First-principles data

With BEEF-vdW, we obtain for RuCu5 (P4/mmm) a mean density of states in a window of roughly ±0.2 eV centred on E_F of 0.653 states/eV per atom.